Simulation summary

Task: estimate the r²SCAN result for KNa2POS3 (Cm, no. 8).
Answer: formation energy from the elements -1.43 eV atom⁻¹

Q: What does rev-vdW-DF2 give for AlPS4 (P222, no. 16)?
A: The formation energy from the elements is -0.66 eV atom⁻¹.

Q: What does LDA give for RhNiSb (P4/nmm, no. 129) (remark: doubtful: it includes the strain energy of another functional's geometry)?
A: The formation energy from the elements is -0.18 eV atom⁻¹.

Q: What does GGA-PBEsol give for In3P2As (Pmn2_1, no. 31)?
A: The formation energy from the elements is -0.20 eV atom⁻¹.

Task: estimate the TM result for V5Al (Cmmm).
Answer: formation energy from the elements -0.11 eV atom⁻¹

Q: What does HSE give for RbGeH3 (P2_1/m, no. 11)?
A: The formation energy from the elements is -0.15 eV atom⁻¹.

Task: estimate the r²SCAN result for Mg4Co3PtSb4 (P-43m, no. 215).
Answer: formation energy from the elements -0.28 eV atom⁻¹

Q: What does revTPSS give for CdZn4STe4 (I-4) (remark: doubtful: it includes the strain energy of another functional's geometry)?
A: The formation energy from the elements is -0.41 eV atom⁻¹.

Q: What does optB88-vdW give for MgCdGe2Bi4 (I-4, no. 82) (remark: doubtful: it includes the strain energy of another functional's geometry)?
A: The formation energy from the elements is 0.12 eV atom⁻¹.

Q: What does SOGGA give for SnGeSi (C2/m, no. 12) (remark: doubtful: it includes the strain energy of another functional's geometry)?
A: The formation energy from the elements is 0.07 eV atom⁻¹.

Task: estimate the optB88-vdW result for Au2SiBi2 (P21/m) (remark: doubtful: it includes the strain energy of another functional's geometry).
Answer: formation energy from the elements 0.11 eV atom⁻¹

Q: What does PET-OMat-S (machine-learned potential) give for CaIrGe3 (I4mm, no. 107)?
A: The formation energy from the elements is -0.50 eV atom⁻¹.